DFT results

crystal  symmetry  theory  remark  energy of mixing from NbRu3 and TaRu3 in the Pm-3m structure [meV/atom]
cubic NbRu12Ta3  Im-3m  WC  doubtful: it includes the strain energy of another functional's geometry  -0.321